Simulation summary

Ga_Si defect coordinated to 2 Ge and 2 Si at site 1 in plane 4 of Si<sub>0.5</sub>Ge<sub>0.5</sub>/a-Ti<sub>0.50</sub>(Si,Ge)0.50 junction sample 14
functional: r2SCAN
volume added by the dopant: 1.12 Å³
energy left once the dopant is taken out: 0.00082 eV
volume change left once the dopant is taken out, in size: 0.20 Å³